{"compound": "Mn2IrRhCo2Al2", "space_group": "P-4m2, No. 115", "method": "r²SCAN", "N(E) within ~0.4 eV of E_F [states/eV per atom]": 0.625, "spin polarization around the Fermi energy [%]": 28.13, "maximum spin magnetic moment on a single atom [μB]": 3.295}